DFT results

| formula | space group | system | method | remark | isotropic component of the ¹⁷⁷Hf hyperfine tensor [MHz] | ¹⁷⁷Hf dipolar HFC A_dip (A∥ = A_iso + 2A_dip) [MHz] |
|---|---|---|---|---|---|---|
| monoclinic HfO2 | P21/c | In-S pair (In_Hf–S_O), charge 0, spin 1/2, on the O site with 3 Hf at a mean 2.08 Å, about C1 symmetry, nucleus: Hf with 7 O at 2.07 to 2.24 Å and 1 S at 2.82 Å, 2.82 Å from the atom with the most spin | HSE | this charge is never the stable one; the isotropic part lacks core polarization | -12.6 | 0.38 |
| HfZrO4 | Pc | Al on Hf's site next to W on Hf's site, polar orthorhombic phase, Hf and Zr in alternate (001) planes, charge -1, spin 1, about C1 symmetry, nucleus: Hf with 7 O at 2.05 to 2.26 Å, 3.54 Å from the atom with the most spin | r2SCAN on HSE06 geometries | hardly checked against measurements for such a metal; the isotropic part lacks core polarization | 3.47 | 0.23 |
| A-La2O3 | - | Hf-Hf pair (Hf_La–Hf_La), charge -1, spin 1/2, about C1 symmetry, nucleus: Hf with 6 O at 2.10 to 2.17 Å, part of the defect, 3.79 Å from the atom with the most spin | r2SCAN on HSE06 geometries | this charge is never the stable one; the cell is far too small for this state; the isotropic part lacks core polarization | 14.4 | 0.28 |
| HfSiO4 | I41/amd | Si-Y pair (Si_Hf–Y_Hf), charge 0, spin 1/2, about Cs symmetry, nucleus: Hf with 8 O at 2.08 to 2.29 Å, 4.13 Å from the atom with the most spin | PBEsol on HSE06 geometries | a lower, rearranged state exists; the isotropic part lacks core polarization | -1.63 | 0.17 |